La3Rh2 (R-3), neutral La vacancy (14-fold site), 30-atom cell | HSE06 | density of states within about 0.4 eV of the Fermi level: 0.576 states/eV per atom
Pb3S2Br2, (001)-oriented film, about 8 Å thick (on the ordered crystal's own axes), with Cl for the outermost Br | WC | electron affinity: 3.58 eV
CdS (R3m), neutral S vacancy (site 5 of 5), 40-atom cell, S-rich | r²SCAN+D3(BJ)-ATM (remark: doubtful: it includes the strain energy of another functional's geometry) | defect formation energy: 3.47 eV
intermetallic NiIn2(010) surface (Fddd), 4.7 Å film | r2SCAN (remark: doubtful: the k-mesh, or the interpolation on it, may be too coarse) | work function: 4.20 eV
BaPb5HfO8 (Immm) | WC (remark: doubtful: it includes the strain energy of another functional's geometry) | energy of mixing from Ba6HfO8 and Pb6HfO8 in the Fm-3m structure: -10.21 meV/atom
zirconium titanium niobium nitride Zr3Ti2NbN6 (P3m1) | PET-MAD-S 1.6 (machine-learned potential) | bulk modulus: 231 GPa
In3GaP2Sb2 (Pm), Cd substituting for In (site 1 of 3), 1 in 12 | LDA | density of states within about 0.4 eV of the Fermi level: 0.146 states/eV per atom
Sc2NbZn (P4/mmm), (110) surface, 4.3 Å film | HSE03 (remark: doubtful: it includes the strain energy of another functional's geometry) | surface energy: 1.27 J/m²